Formula, System, Functional, Remark, Bader charge of the attacked In [e], Bader charge of the leaving O [e], Bader charge of the molecule's Br [e], Bader charge of the transferred H [e]
InGaZnO4 glass, "reaction In-O + HBr → In-Br + H-O of one molecule with one In-O bond, site: 2.19 Å In–O bond (typical), attacked In CN 6 (O), leaving O with 4 In neighbours at 108°, 112° and 139° to the bond, end point of the reaction", r²SCAN+rVV10, a learned potential made the glass; other bonds change too; the molecule falls apart with no barrier; the attacked bond doesn't fully break, 1.94, -1.25, -0.58, 0.54